crystal	symmetry	theory	bulk elastic modulus [GPa]
Zr4Co4Sb3P	#215	DFT (PBE)	141
CsLiTa2O6	Fm-3m	DFT (PBE)	186